Calculated properties

As3B2In3P2 (Cm), As-site Si (SiAs) (next to 1 B), 1/9 substitution / HSE / substitution energy 1.06 eV
BeCd4Te5 (I-4), Cd-site Tl (TlCd), 1/12 substitution / r2SCAN+rVV10 (remark: doubtful: it includes the strain energy of another functional's geometry) / substitution energy 1.31 eV
Au3BaSi (I4mm), Au-site Zn (ZnAu) (9-fold site), 1/15 substitution / optB88-vdW (remark: doubtful: it includes the strain energy of another functional's geometry) / substitution energy 0.27 eV
Au2Ga4Sc3 (C2/m), Ga-site Ge (GeGa) (next to 1 Au and 2 Ga), 1/16 substitution / HSE / substitution energy 0.23 eV
A15 Nb3Pt, Nb-site Ca (CaNb), 1/24 substitution / GGA-PBEsol / substitution energy 1.70 eV
In6NP4As (R3), Si substituting for P (site 2 of 2), 1 in 8 / SOGGA11 (remark: doubtful: it includes the strain energy of another functional's geometry) / substitution energy 1.77 eV
C5MoSi2Ta2 (P3m1), Si-site Al (AlSi) (site 1 of 2), 1/8 substitution / PET-OMAD-S (machine-learned potential) / substitution energy -0.02 eV
4H-zinc monosulfide (P6_3mc), Zn-site Ge (GeZn) (site 2 of 2), 1/16 substitution / r²SCAN / substitution energy 2.80 eV
MgNbTi2 (P4/mmm), Ti-site Hf (HfTi), 1/16 substitution / HSE (remark: doubtful: it includes the strain energy of another functional's geometry) / substitution energy 0.08 eV
AlAs4In4P (I-4m2), As-site Si (SiAs) (next to 2 Al and 2 In), 1/12 substitution / HSE (remark: doubtful: it includes the strain energy of another functional's geometry) / substitution energy 2.28 eV
Al8CuPt2Rh (P422), Pt-site Ni (NiPt) (next to 8 Al and 2 Cu), 1/4 substitution / GGA-PBEsol / substitution energy 0.99 eV
Ga9Mg2Zn (P4/mmm), Ga-site Sn (SnGa) (site 3 of 4), 1/18 substitution / r²SCAN (remark: doubtful: the cells may differ in a second way, such as a distortion that only some of them made, so their differences needn't come from the stated change) / substitution energy 0.32 eV